At the PET-OMat-S (machine-learned potential) level, Ni3Pd3In2Sn4 [Imm2] shows a heat of formation of -0.3 eV/atom.

According to HSE06, tetragonal OsYGe3 [No. 107] has a heat of formation of -0.5 eV/atom.